{"compound": "α-Al2O3", "system": "substitutional C on the Al site, charge 0, spin 1/2, about C3 symmetry, nucleus: Al with 6 O at 1.83 to 1.97 Å, 2.95 Å from the atom with the most spin, mean of 3 alike", "method": "DD-PBE0 on HSE06 geometries", "remark": "the isotropic part lacks core polarization", "²⁷Al isotropic hyperfine coupling constant [MHz]": 5.61, "²⁷Al anisotropic hyperfine constant b (A∥ = a + 2b) [MHz]": 0.96}